{"compound": "BeO", "space_group": "P63mc", "system": "K migration by the interstitial mechanism, wurtzite, charge +1", "method": "HSE06 hybrid DFT", "ΔEm for migration in the (0 0 1) plane [eV]": 1.12}
{"compound": "(01-12) Chevrel-phase Mo3S4 surface", "system": "terminated by S over S and Mo", "method": "r2SCAN meta-GGA", "displacement of surface sulfur atoms away from the middle of the slab [Å]": 0.06}
{"compound": "(001) SrAgSF surface", "space_group": "P4/nmm, No. 129", "system": "terminated by a half layer of Ag over S", "method": "r2SCAN meta-GGA", "theoretical E_gap at the surface [eV]": 1.30}
{"compound": "Ta (tantalum metal)", "space_group": "P-42_1m, No. 113", "system": "(110) face, terminated by 2 Ta over 2 Ta and 4 Ta", "method": "r2SCAN meta-GGA", "mean of the two principal surface stresses (tension positive) [N/m]": 3.1}
{"compound": "BaSrPtAl", "space_group": "R3m, No. 160", "method": "r2SCAN+rVV10", "net μ_spin (SOC) [μB per formula unit]": 0.68}
{"compound": "X1-yttrium monosilicate", "system": "C atom occupying an O lattice site, crystallographic site 4e at (0.29, 0.07, 0.34), synthesis conditions most favoring the defect", "method": "r2SCAN with HSE06 band edges", "defect formation energy ΔHD,q (q = +4, EF = EV) [eV]": -6.28, "defect formation energy ΔHD,q (q = +3, EF = EV) [eV]": -3.90, "defect formation energy ΔHD,q (q = +1, EF = EV) [eV]": 1.99, "defect formation energy ΔHD,q (q = -1, EF = EV) [eV]": 8.02, "defect formation energy ΔHD,q (q = -2, EF = EV) [eV]": 12.06}
{"compound": "bismite (bismuth trioxide)", "system": "Li interstitial, Δμ at the growth limit of lowest defect ΔHf", "method": "r2SCAN with HSE06 band edges", "remark": "further charges may be stable", "defect formation enthalpy with the Fermi energy at midgap [eV]": 0.50}
{"compound": "TiS (titanium(II) sulfide)", "space_group": "P-6m2, No. 187", "system": "(10-10) face, terminated by S over Ti", "method": "r2SCAN meta-GGA", "work function [eV]": 5.03}